TiO₂-II [Pbcn], P substituting for Ti, 1 in 16 by r²SCAN+D3(BJ)-ATM → energy of substitution 5.4 eV
wurtzite GaN [P6₃mc], Rh substituting for Ga, 1 in 18 by r²SCAN+rVV10 → energy of substitution 5.0 eV
Y₂ScAg [P4/mmm], Cd substituting for Sc, 1 in 8 by PBEsol → energy of substitution -0.6 eV
HfZr3O [R-3m], F substituting for O, 1 in 7 by r²SCAN → energy of substitution 2.0 eV
Zr₃Si₃N₈ [R3], O substituting for N (next to 3 Zr), 1 in 16 by PBEsol → energy of substitution -1.7 eV
purple plague (AuAl₂) [Fm-3m], Sn substituting for Al, 1 in 16 by SCAN (remark: doubtful: it includes the strain energy of another functional's geometry) → energy of substitution 1.0 eV
Cu₂GeS₃ [Imm2], Sn substituting for Ge, 1 in 5 by HSE06 (remark: doubtful: it includes the strain energy of another functional's geometry) → energy of substitution 0.0 eV
Ti₃TaAl₄ [P4/mmm], Ga substituting for Al (next to 4 Al and 8 Ti), 1 in 16 by PET-OMAD-S (machine-learned potential) → energy of substitution -0.2 eV
trigonal Na₃InCl₆, Te substituting for Cl, 1 in 24 by vdW-DF2 (remark: doubtful: it includes the strain energy of another functional's geometry) → energy of substitution 3.1 eV
ZrPdAs [P63/mmc], Au substituting for Pd, 1 in 12 by MACE-MPA-0 (machine-learned potential) → energy of substitution 1.0 eV
La₂ZnTiO₆ [P2₁/c], Cl substituting for O (site 3 of 3), 1 in 24 by r²SCAN → energy of substitution 4.2 eV
Ta₂NbCN₂ [P3m1], Mo substituting for Nb, 1 in 4 by MS0 (remark: doubtful: it includes the strain energy of another functional's geometry) → energy of substitution 0.5 eV
A15 Nb₃Al [Pm-3n], Pd substituting for Al, 1 in 16 by SevenNet-0 (machine-learned potential) → energy of substitution 0.1 eV
BiInMn₂O₆ [R3], Sb substituting for Bi, 1 in 4 by r²SCAN (remark: doubtful) → energy of substitution 0.5 eV
Ta₃W₂Fe [P4/mmm], Al substituting for Fe, 1 in 4 by PBEsol → energy of substitution 0.3 eV
Ba₃In₂O₅Se [P4/mmm], Bi substituting for Se, 1 in 4 by LDA (remark: doubtful: it includes the strain energy of another functional's geometry) → energy of substitution 2.9 eV
Pb₅SnS₃Se₃ [Pmm2], P substituting for S (site 1 of 3), 1 in 12 by r²SCAN (remark: doubtful) → energy of substitution 1.5 eV
Ti3WAl2 [P4/mmm], Cr substituting for W, 1 in 4 by MS1 (remark: doubtful: it includes the strain energy of another functional's geometry) → energy of substitution 0.3 eV
SrZnF₅ [C2/c], Na substituting for Sr, 1 in 4 by PBEsol → energy of substitution 6.8 eV
Hf₅TiN₆ [R32], Pb substituting for Hf (site 1 of 2), 1 in 20 by PBEsol (remark: doubtful: two programs disagree under PBEsol) → energy of substitution 7.3 eV
beta-CuCNS [P6₃mc], Te substituting for S, 1 in 8 by HSE06 (remark: doubtful: it includes the strain energy of another functional's geometry) → energy of substitution 0.9 eV
Na₂MnTiS₄ [P2/m], Ag substituting for Mn, 1 in 4 by PBEsol → energy of substitution 1.5 eV
In4Al3P2As5 [Cm], Sn substituting for As (site 1 of 5), 1 in 15 by vdW-DF3-opt2 (remark: doubtful: it includes the strain energy of another functional's geometry) → energy of substitution 1.9 eV
LaRhSn₂ [R-3m], Ag substituting for Rh, 1 in 8 by PBEsol → energy of substitution 0.8 eV